Computed values

| compound | symmetry | case | functional | remark | result |
|---|---|---|---|---|---|
| BiSb2GaTe6 | P1, No. 1 | 2D slab, 2 layers | HSE12s | doubtful: this k-mesh is coarse for a metal | ionization potential 5.4 eV |
| La-Ir-Au-Al compound La2IrAu3Al4 | C222, No. 21 | Ag atom occupying an Au lattice site (4-fold site), 1 in 9 | r²SCAN | - | density of states within about 0.4 eV of the Fermi level 0.528 states/eV per atom |